Computed values

A Cl atom (bonded to Al of the surface) of reacted ZrCl4 (split into Cl3Zr (on Al and O) and Cl (on Al)) on bare a-Al$_2$O$_3$ surface (surface coverage 0.90 nm⁻²) was studied in HSE06 ΔSCF on r²SCAN+rVV10 geometries (remark: its lab check passed, but had no case like this; one small patch, and a learned potential made the glass; other products may be lower), where its Cl 2p3/2 binding energy (referenced to the vacuum level of the adsorbate-free surface, calibrated to one measured line) equals 204.23 eV.
Within r²SCAN ΔSCF on r²SCAN+rVV10 geometries, a Cl atom (bonded to Si, and to Ir of the surface) of intact adsorbed SiCl2 on bare Ir(111) (coverage 0.98 per nm²) (remark: its lab check passed, but had no case like this; at best metastable, as a reacted form is lower) is found to have a Cl 2p3/2 core-level binding energy (CLBE, Fermi-level reference, aligned to one measured peak) of 198.76 eV.
A Cl atom (bonded to Al, and to Ge of the surface) of intact adsorbed AlCl3 on clean (100) surface of germanium with p(2×2) ordering of buckled dimers (surface coverage 0.78 nm⁻²) was studied in r²SCAN ΔSCF on r²SCAN+rVV10 geometries (remark: its lab check passed, but had no case like this), where its Cl 2p3/2 binding energy (referenced to the vacuum level of the adsorbate-free surface, calibrated to one measured line) equals 204.00 eV.
A Cl atom (bonded to Si; accepting an H bond from O) of intact adsorbed SiH2Cl2 on hydroxylated wurtzite ZnO(0001) (5.6 bridging OH/nm²) (surface coverage 0.92 nm⁻²) was studied in HSE06 ΔSCF on r²SCAN+rVV10 geometries (remark: its lab check passed, but had no case like this; the slab has an unscreened polarization field; the slab's own field lowers the top's lines by roughly 0.2 eV against the substrate's; at best metastable, as a reacted form is lower; a bond of the surface opens), where its Cl 2p3/2 binding energy (referenced to the vacuum level of the adsorbate-free surface, calibrated to one measured line) equals 201.46 eV.
A Cl atom (bonded to 3 Cu of the surface) of the adsorbed product of the step WCl5 → WCl4* + Cl* on bare Cu(111) (coverage 1.14 per nm²) was studied in PBEsol ΔSCF on r²SCAN+rVV10 geometries (remark: its lab check passed, but had no case like this; may be in another magnetic state; the product may have lower forms), where its Cl 2p3/2 core-level binding energy (CLBE, Fermi-level reference, aligned to one measured peak) equals 198.29 eV.
A Cl atom (bonded to Zr; accepting an H bond from N; one of 4 alike) of intact adsorbed ZrCl4 on NH/TiN(111) (1 ML, bulk-continuation N sites) (surface coverage 1.08 nm⁻²) was studied in r²SCAN ΔSCF on r²SCAN+rVV10 geometries (remark: its lab check passed, but had no case like this; an idealized termination), where its Cl 2p3/2 core-level binding energy (CLBE, Fermi-level reference, aligned to one measured peak) equals 197.94 eV.
A Cl atom (bonded to Ge, and to Ni of the surface; one of 2 alike) of intact adsorbed GeCl4 on bare, unpassivated NiSi(010) (space group No. 62, Pnma setting, b shortest) (surface coverage 0.89 nm⁻²) was studied in PBEsol ΔSCF on r²SCAN+rVV10 geometries (remark: its lab check passed, but had no case like this; the thin slab distorts; the surface is metastable, as it has a lower form; partly dissociated, with a bond stretched by over 18%; at best metastable, as a reacted form is lower), where its Cl 2p3/2 core-level binding energy (CLBE, Fermi-level reference, aligned to one measured peak) equals 197.99 eV.
Within PBEsol ΔSCF on r²SCAN+rVV10 geometries, a Cl atom (bonded to W, and to 3 Mo of the surface; one of 2 alike) of intact adsorbed WOCl4 on uncovered (110) face of molybdenum (surface coverage 0.89 nm⁻²) (remark: its lab check passed, but had no case like this; partly dissociated, with a bond stretched by over 18%; at best metastable, as a reacted form is lower) is found to have a Cl 2p3/2 core-level binding energy (CLBE, Fermi-level reference, aligned to one measured peak) of 199.52 eV.
A Cl atom (bonded to W, and to Co of the surface) of intact adsorbed WCl5 on uncovered (0001) face of cobalt (surface coverage 1.19 nm⁻²) was studied in PBEsol ΔSCF on r²SCAN+rVV10 geometries (remark: its lab check passed, but had no case like this), where its Cl 2p3/2 core-level binding energy (CLBE, Fermi-level reference, aligned to one measured peak) equals 198.82 eV.
A Cl atom (in Cl3Si; bonded to Si; Cl-Si 2.01 Å; one of 2 alike) of reacted SiCl4 (split into Cl3Si (on O) and Cl (on In)) on bare bixbyite In2O3(111) (coverage 0.56 per nm²) was studied in HSE06 ΔSCF on r²SCAN+rVV10 geometries (remark: its lab check passed, but had no case like this; other products may be lower), where its Cl 2p3/2 binding energy (referenced to the vacuum level of the adsorbate-free surface, calibrated to one measured line) equals 205.71 eV.
A Cl atom (bonded to Si; one of 4 alike) of intact adsorbed SiCl4 on AlN(10-10) slab with each top Al terminated by a single OH and each top N by a single H (surface coverage 1.08 nm⁻²) was studied in HSE06 ΔSCF on r²SCAN+rVV10 geometries (remark: its lab check passed, but had no case like this; the surface is metastable, as it has a lower form; at best metastable, as a reacted form is lower), where its Cl 2p3/2 binding energy (referenced to the vacuum level of the adsorbate-free surface, calibrated to one measured line) equals 203.15 eV.
A Cl atom (in AlCl2; bonded to Al; one of 2 alike) of reacted AlMeCl2 (split into AlCl3 (with Cl from the slab, with no bond to the surface) and CH3 (on Si)) on Si(100)-(2×1), with one Cl on each dimer atom (coverage 0.85 per nm²) was studied in PBEsol ΔSCF on r²SCAN+rVV10 geometries (remark: its lab check passed, but had no case like this; other products may be lower), where its Cl 2p3/2 binding energy (referenced to the vacuum level of the adsorbate-free surface, calibrated to one measured line) equals 204.91 eV.
Within PBEsol ΔSCF on r²SCAN+rVV10 geometries, a Cl atom (in Cl2Hf; bonded to Hf, and to Zr of the surface) of the adsorbed product of the step O-H* + O-HfCl3* → (O)2HfCl2* + HCl (earlier: HfCl4 binds at O-H and loses Cl as HCl) on hydroxylated m-ZrO$_2$(-111) at a bridging OH coverage of 4.5 nm⁻² (surface coverage 0.75 nm⁻²) (remark: its lab check passed, but had no case like this; the product may have lower forms) is found to have a Cl 2p3/2 binding energy (referenced to the vacuum level of the adsorbate-free surface, calibrated to one measured line) of 203.26 eV.
Within RPBE ΔSCF on r²SCAN+rVV10 geometries, a Cl atom (bonded to Al, and to Ru of the surface; one of 2 alike) of intact adsorbed AlMeCl2 on O(2×2)/Ru(0001) surface with hcp-site O at 1/4 ML coverage (surface coverage 0.99 nm⁻²) (remark: its lab check passed, but had no case like this) is found to have a Cl 2p3/2 core-level binding energy (CLBE, Fermi-level reference, aligned to one measured peak) of 198.85 eV.
A Cl atom (in ClH2Si; bonded to Si, and to Pt of the surface) of the adsorbed product of the step SiH2Cl2 → SiH2Cl* + Cl* on bare Pt(111) (coverage 0.94 per nm²) was studied in RPBE ΔSCF on r²SCAN+rVV10 geometries (remark: its lab check passed, but had no case like this; the program warned about the relaxation's electronic state; the product may have lower forms), where its Cl 2p3/2 core-level binding energy (CLBE, Fermi-level reference, aligned to one measured peak) equals 198.69 eV.